Computed values

[r²SCAN+rVV10] Li2Cr2O7 in Pnma: theoretical density = 2.01 g cm⁻³, E_hull (compound itself excluded from the hull) = 39 meV/atom, atomisation energy per atom = 4.75 eV/atom
[r2SCAN meta-GGA] EuZr3C2N2 in R-3m: theoretical density = 7.36 g cm⁻³, E_hull (compound itself excluded from the hull) = 11 meV/atom, atomisation energy per atom = 6.87 eV/atom, density of states at the Fermi level = 0.36 per eV per atom
[r2SCAN meta-GGA] Ag15CdCu8O32P8 in P1: theoretical density = 6.09 g cm⁻³, atomisation energy per atom = 4.28 eV/atom, density of states at the Fermi level = 0.058 per eV per atom
[r²SCAN+rVV10] Gd3Si6N11 in P4bm: theoretical density = 5.53 g cm⁻³, E_hull (compound itself excluded from the hull) = -44 meV/atom, atomisation energy per atom = 6.30 eV/atom
[r2SCAN meta-GGA] La2O12TaWY3 in C2: theoretical density = 6.82 g cm⁻³, E_hull (compound itself excluded from the hull) = 64 meV/atom, atomisation energy per atom = 7.17 eV/atom
[r2SCAN meta-GGA] CoTi2Ta3O12 in Cmm2: theoretical density = 7.34 g cm⁻³, atomisation energy per atom = 6.96 eV/atom
[r2SCAN meta-GGA] Hg2N2TaTi2 in P-3m1: theoretical density = 11.39 g cm⁻³, E_hull (compound itself excluded from the hull) = 74 meV/atom, atomisation energy per atom = 5.01 eV/atom, density of states at the Fermi level = 0.38 per eV per atom
[r²SCAN+rVV10] Ca4Ge2S3 in R-3m: theoretical density = 3.22 g cm⁻³, atomisation energy per atom = 4.76 eV/atom
[r2SCAN meta-GGA] Be13C5N2 in Cm: theoretical density = 2.43 g cm⁻³, atomisation energy per atom = 5.33 eV/atom
[r2SCAN meta-GGA] NaAgBeSiS4 in I-4: theoretical density = 3.14 g cm⁻³, atomisation energy per atom = 3.94 eV/atom
[r²SCAN+rVV10] IrAsTe in P213: theoretical density = 11.08 g cm⁻³, E_hull (compound itself excluded from the hull) = -64 meV/atom, atomisation energy per atom = 4.87 eV/atom [measured: IrAsTe (pyrite type, Pa-3): density 11.19 g/cm³ (298 K, X-ray density)]
[HSEsol] AtCd26NaSe26 in F-43m: theoretical density = 5.63 g cm⁻³, E_hull (compound itself excluded from the hull) = 27 meV/atom
[r2SCAN meta-GGA] F6PdTi in R-3: theoretical density = 4.12 g cm⁻³, E_hull (compound itself excluded from the hull) = -34 meV/atom, atomisation energy per atom = 4.58 eV/atom
[r2SCAN meta-GGA] In3O20Re5Tl2 in C2/m: theoretical density = 6.25 g cm⁻³, E_hull (compound itself excluded from the hull) = 133 meV/atom, atomisation energy per atom = 5.12 eV/atom
[r²SCAN+rVV10] rock-salt MgS: theoretical density = 2.69 g cm⁻³, E_hull (compound itself excluded from the hull) = -847 meV/atom, atomisation energy per atom = 4.14 eV/atom [measured: density 2.68 g/cm³ (pycnometry), cohesive energy 185 kcal/mol (298 K)]
[r2SCAN meta-GGA] Ge4Re12Tc12Zr in I-43m: theoretical density = 14.46 g cm⁻³, E_hull (compound itself excluded from the hull) = 111 meV/atom, atomisation energy per atom = 6.45 eV/atom, density of states at the Fermi level = 0.66 per eV per atom